Simulation summary

Crystal  Space group  Case  Functional  Remark  Result
BaAuSn  P63/mmc  biaxial ε_∥ = -0.75%, (11-20) plane  PBEsol  -  volume 30.5 A^3/atom
ordered Sn0.125Ge0.625Si0.25  Pmm2  -  PBEsol  -  lowest optical-branch frequency at the BZ center (negative for an imaginary mode) 64.26 cm⁻¹
MgB2GeN4  I-42m  -  PET-OMat-S (machine-learned potential)  -  single-crystal elastic constant C44 154.1 GPa; ν_VRH 0.259; longitudinal wave velocity of the polycrystalline aggregate 9.883 km/s; S-wave velocity of the polycrystalline material 5.636 km/s; elastic-constant Debye temperature T_D 908.4 K
HfPtZn2  F-43m  -  HSE06  without LO-TO splitting  highest phonon wavenumber at q = 0 (without LO–TO splitting) 178 cm⁻¹